| Crystal | Symmetry | Method | Bulk elastic modulus [GPa] | experiment |
|---|---|---|---|---|
| iron silver oxide (FeAgO4) | I-4 | DFT-PBEsol | 18 | - |
| Al4P2AsSb | R3m | DFT-PBEsol | 72 | - |
| MgZnSe2 | R-3m | HISS | 75 | - |
| copper hafnium arsenide (CuHf2As3) | P-4m2 | DFT-PBEsol | 129 | - |
| HgZn3Se2Te2 | Pm | DFT-PBEsol | 53 | - |
| Zr2CSn | R-3m | DFT-HSE06 | 132 | - |
| Cs2K2OAt2 | I4/mmm | DFT-PBEsol | 12 | - |
| yttrium aluminum oxide (YAlO3) | P6_3cm | DFT-PBEsol | 177 | YAlO3 (Pnma): bulk modulus = 192 GPa |
| Ca2Cl3F | Pmn2_1 | DFT-PBEsol | 31 | - |
| MgTiAuCu | F-43m | rVV10 | 109 | - |
| tantalum nickel arsenide (TaNiAs) | P6_3/mmc | DFT-PBEsol | 210 | - |
| Sr4SbTe2Cl | I4/mmm | DFT-PBEsol | 32 | - |
| La6As2SbBi2P | C2/m | DFT-PBEsol | 62 | - |
| strontium zinc tungsten oxide (SrZnWO5) | C2/c | PET-OMat-S (machine-learned potential) | 94 | - |
| Ti3C2Ta | P63/mmc | DFT-HSE06 | 195 | - |
| strontium thorium sulfide (Sr2ThS4) | Cmmm | DFT-PBEsol | 38 | - |
| BaZrCu intermetallic | P4/nmm | DFT-HSE06 | 31 | - |
| BaSr7Ge16 | Pm | PET-OMat-S (machine-learned potential) | 31 | - |
| SrHfP2O8 | P-3 | DFT-PBEsol | 57 | - |
| ScCu4Al intermetallic | F-43m | DFT-PBEsol | 136 | - |
| NiAu4Li intermetallic | P4/mmm | SevenNet-l3i5 (machine-learned potential) | 105 | - |
| strontium calcium telluride (SrCaTe2) | R-3m | PET-OMAD-S (machine-learned potential) | 37 | - |
| SnSi5C2 | Amm2 | DFT-PBEsol | 112 | - |
| Sc2Ni8AlIn intermetallic | Immm | DFT-PBEsol | 155 | - |